Calculated properties

DFT-PBE gives Ga2AlN3 [R3] (+2.4% biaxial strain in the (0001) plane) (remark: without LO-TO splitting) a highest zone-center phonon frequency of 660 cm-1.
hybrid DFT (HSE06) gives YIn2GaN4 [I4/mmm, tetragonal] (keeping the YSc2GaN4 lattice) a calculated smallest direct gap of 1.769 eV.
HSE06@PBE gives InAl2N3 [Immm, orthorhombic] a calculated band gap of 3.57 eV.
WC gives zinc blende AlP (remark: doubtful: it includes the strain energy of another functional's geometry) an energy relative to the wurtzite structure of -3.48 meV/atom.
DFT (LDA) gives CuO2 [Cmcm, orthorhombic] a density of states within about 0.2 eV of the Fermi level of 0.933 states/eV per atom.
DFT-PBEsol gives a 2D form of Sr2CuO2I2 (remark: doubtful) a density of states within about 0.2 eV of the Fermi level of 0.186 states/eV per atom.
WC predicts that Fe3O4 [F-43m, cubic] has a density of states within about 0.4 eV of the Fermi level of 0.673 states/eV per atom, a spin polarisation near the Fermi level of -41.50 % and a largest spin moment on one atom of 3.454 μB. In the lab, Fe3O4 (Fd-3m) shows an ordered moment of 3.82 μB (single crystal, for Fe, 298 K, A (tetrahedral) site, 1.2% Ti, room temperature uncertain).
MACE-MPA-0 (machine-learned potential) gives WSiC2 [R3m, rhombohedral] (remark: without LO-TO splitting) a highest zone-center phonon frequency of 699 cm-1.
DFT-PBEsol gives MnFe2Ni3 [C2/m, monoclinic] a volume of 10.8 Å³/atom.
MS2 predicts that SiSe2 [P3121, trigonal] has a calculated band gap of 1.89 eV. Measurements on SiSe2 (phase not stated) find a band gap of 2.4 eV.
DFT-PBEsol predicts that ZrRuGe2Si2 [C2, monoclinic] (ε_[010] = -2%, uniaxial) (remark: doubtful: the average over energy may be far from the value at the Fermi level itself, and can even change the other way) has a density of states within about 0.2 eV of the Fermi level of 0.237 states/eV per atom.
hybrid DFT (HSE06) gives ScBiO3 [R32, rhombohedral] a calculated band gap of 3.07 eV.
DFT-PBEsol gives Mg5ZnO6 [Cm, monoclinic] a volume of 11.1 Å³/atom.
DFT-PBE predicts that Pb3ZrTi2O9 [Cmm2, orthorhombic] (pressure: 5 GPa) has a lowest optical phonon at the zone centre (negative if imaginary) of 37.84 cm⁻¹.
DFT-PBEsol gives SnGeO4 [Cmmm, orthorhombic] (ε_biax = +1% in the (001) plane) an energy relative to the unstrained cell of 2.056 meV/atom and a mean in-plane stress, positive in tension of 3.262 GPa.
rev-vdW-DF2 predicts that MoPI [P-6m2, hexagonal] has a volume of 24.3 Å³/atom.
DFT (LDA) gives SrHF [F-43m, cubic] (remark: doubtful) a mean electron effective mass of 2.75 m_e.
DFT (r2SCAN) predicts that H2MnFeO4 [Pmc21, orthorhombic] (ε_[010] = -1.5%, uniaxial) has a longest distance from H to its first shell of neighbours of 0.995 Å and a mean transverse strain of 0.361 %.
EAM (force field) gives CoCuAl [P3m1, trigonal] (remark: doubtful: it relaxed to a cell whose proportions differ from the given one's by over 8%) a volume of 13.1 Å³/atom.
DFT-PBE gives Li17Ni3Sn6 [P31m, trigonal] a lattice constant a of 7.753 Å and a lattice constant c of 8.445 Å.
DFT-PBE gives ZrCrSb2 [P-3m1] (remark: not the ground state) a net magnetic moment of 0.72 μB/atom.
DFT-PBEsol gives Ti2W2Cu [Cm] (+1% uniaxial strain along [010]) a lattice constant a of 9.546 Å, a lattice constant b of 3.267 Å, a lattice constant c of 6.752 Å, a density of 11.58 g/cm³, a mean distance to the nearest neighbour of 2.652 Å and a shortest distance from Ti to its first shell of neighbours of 2.671 Å.
PBE0@PBE gives GaAl2P3 [C222, orthorhombic] (ε_biax = -3% in the (010) plane) a calculated smallest direct gap of 2.635 eV.
PBE+U predicts that Rb2Ni2O3F2 [C2/m, monoclinic] has a largest spin moment on one atom of 2.030 μB.